{"formula": "wurtzite AlN with 8.33% In on the cation sublattice", "case": "uniform switching path through layered-hexagonal, (0001) film, ε_biax = +2%, one quasirandom Al44In4N48 cell", "xc": "PBEsol", "remark": "the same calculation in r2SCAN+rVV10 missed its lab check; real films switch at far lower fields", "intrinsic E_c from the steepest slope of the path (forward) [MV/cm]": 28.3, "ideal coercive field from the steepest point of the switching energy profile, backward [MV/cm]": 28.3}